Simulation summary

formula; space group; theory; result
C12H18MoN6O3; R-3, no. 148; r²SCAN+rVV10; formation energy -0.27 eV atom⁻¹
C11H20PPd; P-1; r²SCAN+rVV10; "me* at 6° from b 1.9 m₀; electron effective mass along a direction 16° from [1−11] 9.0 m₀; electron effective mass along a direction 18° from [10−1] 38 m₀"
DyPtAs; P63/mmc; r2SCAN meta-GGA; "plasma frequency ωp 2.99 eV; RMS Fermi velocity 5.57 ×10⁵ m/s; resistivity–mean free path product (ρλ) 32.5 ×10⁻¹⁶ Ω m²; ħω_p,min 2.68 eV; ħω_p (max) 3.52 eV; ρ × λ (best axis) 20.7 ×10⁻¹⁶ Ω m²"
CaYRhGa; Amm2; r2SCAN meta-GGA; "number of 4d electrons per yttrium atom in filled states 1.9; centroid of the occupied Y 4d PDOS (EF = 0) -1.96 eV; number of 4d electrons per rhodium atom in filled states 8.5; centroid of the occupied Rh 4d PDOS (EF = 0) -2.34 eV; number of 4s electrons per gallium atom in filled states 1.4; centroid of the occupied Ga 4s PDOS (EF = 0) -6.42 eV"
MgRh6SiP3; P-6m2; r2SCAN meta-GGA; "450 nm reflectance 45 %; 550 nm reflectance 49 %; 633 nm reflectance 49 %; 650 nm reflectance 49 %"
InK4O3; P-1, no. 2; r2SCAN meta-GGA; "average Bader volume of K 21.6 Å3; average Bader volume of In 21.5 Å3; average Bader volume of O 20.7 Å3"
C12H9BrCl3NO; P-1, no. 2; r²SCAN+rVV10 shifted to the HSE06 gap; "589 nm refractive index along an indicatrix axis inclined at 19° to a 1.72; refractive index for 589 nm light polarised at an angle of 34° to the b-axis 1.82; index of refraction at 589 nm for light polarized 37° from the c-axis 1.98"
OsSc6Zn5; Cmmm, no. 65; r2SCAN meta-GGA; "number of 3d electrons per scandium atom in filled states 2.1; centroid of the occupied Sc 3d PDOS (EF = 0) -1.72 eV; number of 5d electrons per osmium atom in filled states 7.3; centroid of the occupied Os 5d PDOS (EF = 0) -2.19 eV; number of 3d electrons per zinc atom in filled states 9.9; centroid of the occupied Zn 3d PDOS (EF = 0) -7.24 eV"
FePt9Rh2; P4/mmm, no. 123; r2SCAN meta-GGA; largest spin magnetic moment in an atom-centered sphere 3.57 μ_B
AsLa2Pt4Sb3; P-4m2, no. 115; r2SCAN meta-GGA; "unscreened Drude ħω_p 3.83 eV; lowest principal unscreened plasma frequency 2.52 eV; lowest plasmon energy 14.84 eV; fraction of incident sunlight absorbed by an opaque specimen 46 %; luminous transmittance of a 10 nm thick film 27 %; bandwidth of hyperbolic dispersion 0.00 eV"
MnPd7Sb2As2; I4/mmm; r2SCAN meta-GGA; "number of 3d electrons per manganese atom in filled states 5.4; centroid of the occupied Mn 3d PDOS (EF = 0) -2.97 eV; number of 4d electrons per palladium atom in filled states 9.3; centroid of the occupied Pd 4d PDOS (EF = 0) -3.28 eV; number of 5s electrons per antimony atom in filled states 1.7; centroid of the occupied Sb 5s PDOS (EF = 0) -9.24 eV"
BaGa3Ni; I4mm, no. 107; r2SCAN meta-GGA; "400–700 nm absorption cross section per volume of a sphere in water in the small-particle limit 20 μm²/μm³; 700–1350 nm absorption cross section per volume of a sphere in water in the small-particle limit 4.9 μm²/μm³"